crystal	system	method	remark	result
Si dangling bond (backed by three O) with added Cl near the interface of SiO2 on Si0.5Ge0.5(001) strained to Si	3.2 Å into the amorphous SiO2 from interface 2	DFT (r2SCAN)	one site in one model; the site was built around H, so may be tight; a lower structure may be missing; not checked against measurements	E$_{b}$(Cl) at constant q = 0 (vs. free Cl atom, E$_{b}$ > 0 means bound) 5.01 eV; Cl BE w.r.t. isolated atom (Fermi level at Si$_{0.5}$Ge$_{0.5}$ VB maximum, positive = bound) 5.01 eV; binding energy with respect to free atomic chlorine for a mid-gap Fermi level in Si$_{0.5}$Ge$_{0.5}$ (positive means favourable) 5.01 eV; Cl binding energy E$_{b}$ (free-atom reference, positive if bound, E$_{F}$ at the Si$_{0.5}$Ge$_{0.5}$ CBM) 5.01 eV
Se vacancy plus one Cl atom near the interface of amorphous HfO$_{2}$ on monolayer WSe$_{2}$	1.6 Å into the monolayer WSe2 from interface 1	HSE06+D3(BJ)	one site in one model; its depth differs with its charge; not checked against measurements	E$_{b}$(Cl) at constant q = -1 (vs. free Cl atom, E$_{b}$ > 0 means bound) 3.80 eV; E$_{b}$(Cl) at constant q = -2 (vs. free Cl atom, E$_{b}$ > 0 means bound) 4.25 eV; E$_{bind}$ (free Cl atom reference, >0 = bound), E$_{F}$ = E$_{CBM}$ of single-layer WSe$_{2}$ 4.25 eV
an N vacancy with added Cl near the interface of Al2O3 on Al0.25Ga0.75N(0001)	1.5 Å into the Al0.25Ga0.75N from interface 1, the Ga face, (0001), of Al0.25Ga0.75N against Al2O3	HISS	one site in one model; the defect moves or rebonds away from this site; a lower state of another sort isn't counted; not checked against measurements	Cl BE w.r.t. isolated atom (Fermi level at Al$_{0.25}$Ga$_{0.75}$N VB maximum, positive = bound) 0.28 eV
Si_3≡Si• + Cl near the HfSiO$_{4}$/Si(001) interface	0.6 Å into the Si from interface 2, the lower (001) face of Si against HfSiO4	HISS	one site in one model; the site was built around H, so may be tight; a lower structure may be missing; not checked against measurements	E$_{b}$(Cl) at constant q = 0 (vs. free Cl atom, E$_{b}$ > 0 means bound) 3.85 eV; binding energy relative to an isolated Cl atom with the Fermi level at the Si valence band maximum (positive = bound) 3.65 eV; dissociation energy to release a free Cl atom with the Fermi level at midgap of Si (positive if bound) 3.85 eV; energy required to remove Cl as a free atom with E$_{F}$ at the bottom of the Si conduction band 3.65 eV